DFT results

HSE06 on r²SCAN geometries gives an O atom (bonded to 1 In, 1 Ga and 2 Zn at 1.87 to 2.20 Å) in amorphous InGaZnO4 (cooled at 270 K/ps) (defect-free, quenched sample 1) (remark: such values missed their lab check; a learned potential made the glass) a ¹⁷O QCC (C_Q) of -2.35 MHz.
rev-vdW-DF2//r²SCAN+rVV10 gives MoO2Cl2 adsorbed on a full inhibitor layer of acetic acid (bound by AcOH + OH* → C2H3O2* + H2O; 6.7 per nm²) on a-HfO<sub>2</sub> with a surface OH coverage of 6.7 per nm² (slab cell with a surface area of 1.19 nm²) (remark: not checked against measurements; one patch of a glass that a learned potential made) a molecular adsorption energy (negative if bound) of -0.92 eV.
r²SCAN+rVV10 predicts that a shorted Hf<sub>0.5</sub>Zr<sub>0.5</sub>O<sub>2</sub>-based FeCAP (Pca21 phase, (111) orientation) with V(111) electrodes (6 cation planes thick, ordered alloy, bcc V strained to fit the film, abrupt single-domain model, polarization counted from cubic fluorite, at the interface that the polarization points toward) (remark: not checked against measurements; an electrode reconstructed) has a height of the first electrode layer above the film's outermost cations of 2.31 Å, an interface-plane rumpling on the electrode side of 0.37 Å, a σ<sub>Bader</sub> (electrode half next to the interface) of 1.49 e/nm², an average Bader charge per O atom in the film's outermost O layer of -1.37 e and a z(outermost O) − z(outermost cations) in the film (z pointing outward) of 1.05 Å.
HSE06 on r²SCAN geometries predicts that an In atom (with a share of the trapped electrons; neighbours O at 2.08, 2.09 and 2.17 Å; nearest metal Zn at 2.86 Å; 1.47 Å from the defect) at an O vacancy (charge 0; the missing O was bonded to 1 In, 1 Ga and 2 Zn; nearest metals In at 1.5 Å, Ga at 1.8 Å, Zn at 1.8 Å, Zn at 2.8 Å and Ga at 3.7 Å) in amorphous In-Ga-Zn oxide (In:Ga:Zn = 2:1:1) (remark: such values missed their lab check, which had only other elements; a learned potential made the glass) has a nuclear quadrupole interaction constant C_Q(¹¹⁵In) of 302 MHz and an asymmetry parameter η of the electric field gradient tensor of 0.52.
r²SCAN on r²SCAN+rVV10 geometries predicts that a C atom (bonded to 3 H and C) of intact adsorbed Si(nPr)Cl3 on pristine Ru(0001) (0.99 nm⁻² coverage) (remark: at best metastable, as a reacted form is lower) has a ground-state partial charge on C from Bader analysis of 0.02 e, a QTAIM charge of C in the presence of the core hole, including the hole's charge of -1.10 e and a gain in QTAIM electron population of the adsorbate due to the core hole (exaggerates the charge transfer) of 0.36.
rev-vdW-DF2 predicts that SiCl<sub>2</sub>F<sub>2</sub> on the mixed cobalt/silicon-terminated CoSi (100) surface (remark: an adsorbed state has a lower form, perhaps behind a barrier) has a shortest Cl–Co bond length between adsorbate and surface of 2.46 Å, an adsorbate F–Si bond length of 1.58 Å and a r<sub>max</sub>(Si–Cl), adsorbate-internal bonds of 2.05 Å.
HSE06 on r²SCAN geometries predicts that interstitial H (charge 0; as H on metal; nearest metals Zn at 1.7 Å, In at 2.2 Å, Zn at 2.3 Å, In at 2.6 Å and Zn at 2.9 Å) in amorphous In-Zn mixed oxide with a molar In-to-Zn ratio of 1:1 (remark: not checked against measurements; a learned potential made the glass; the structure isn't a minimum in HSE06; this form is never the stable one in HSE06) has an RMS field spread σ<sub>B</sub> of the whole In, Ga and H EPR hyperfine pattern about its center of gravity of 25.9 mT, a second-moment width √M<sub>2</sub> of the full In, Ga and H ESR hyperfine envelope omitting the nucleus with the largest share of M<sub>2</sub> of 17.2 mT and a spin PR (fraction of the ~160-atom supercell) of 0.045.
transition-state theory on HSE06-D3(BJ)//r²SCAN+rVV10 predicts that the reaction [C2H5O]* + MoO2Cl2 → Cl* + [C2H5O]MoO2Cl at a full inhibitor layer of ethanol (bound by EtOH + OH* → C2H5O* + H2O; 4.7 per nm²) on amorphous Ta2O5 with 4.7 OH per nm² (1.27 nm² cell, gas at 10 Pa) (remark: not checked against measurements; from a constrained structure, not a true saddle; one patch of a glass that a learned potential made; the adsorbed product is only the whole precursor, with a bridging ligand; the products lie above the transition state; the slab has a lower form; with estimated vibrations) has a log10 of the net turnover frequency in s⁻¹ at 250 °C, neglecting competing reactions of 3.5, a log10 of the net turnover frequency in s⁻¹ at 400 °C, neglecting competing reactions of 2.5 and a log10 of the net turnover frequency in s⁻¹ at 550 °C, neglecting competing reactions of 1.8.
r²SCAN-D4//PBE0-D3(BJ) predicts that the gas-phase reaction HfF4(C2H4) → HfF4 + C2H4 (remark: not checked against measurements) has a ΔH<sub>diss</sub>(298 K) of the bond of 32.3 kJ mol⁻¹.
RPBE//rev-vdW-DF2 gives the decomposition reaction SiH<sub>4</sub>(g) → Si(s) + 2H<sub>2</sub>(g) (remark: not checked against measurements) a ΔE<sub>el</sub> for the reaction of 0.00 eV, a ΔG at 200 °C with each gas at 1 bar of -0.51 eV, a ΔG at 300 °C with each gas at 1 bar of -0.60 eV and a ΔG at 400 °C with each gas at 1 bar of -0.70 eV.
HSE06 at r²SCAN's lattice predicts that interstitial Na complexed with Si-site C (Na<sub>i</sub>–C<sub>Si</sub>) in α-quartz silica [P3<sub>2</sub>21] (charge +1, C1 symmetry, local vibrational mode: the highest of 5, in a phonon gap) (remark: its lab check passed, but had no case like this) has a ν<sub>harm</sub> of 1054 1/cm.
HSE06 on r²SCAN geometries predicts that a Ga atom (neighbours O at 1.93, 1.97 and 1.98 Å; nearest metal Ga at 2.84 Å; 1.6 Å from the defect) with the most spin in its sphere at an O vacancy (charge +1; the missing O was bonded to 3 Ga; nearest metals Ga at 1.6 Å, Ga at 2.8 Å, Ga at 2.9 Å, Ga at 3.2 Å and Ga at 3.3 Å) in amorphous Ga<sub>2</sub>O<sub>3</sub> (a-Ga<sub>2</sub>O<sub>3</sub>) (remark: not checked against measurements; a learned potential made the glass; this method's Ga and In couplings were 30 to 70% too small in two measured radicals; the isotropic part lacks core polarization; this form is never the stable one in HSE06) has an isotropic component of the ⁶⁹Ga hyperfine coupling tensor of 5423 MHz, a ⁶⁹Ga hyperfine tensor principal component with the smallest absolute value of 5357 MHz, a ⁶⁹Ga hyperfine coupling A<sub>yy</sub> (intermediate-magnitude principal value) of 5360 MHz and a principal ⁶⁹Ga hyperfine coupling constant of largest magnitude of 5552 MHz.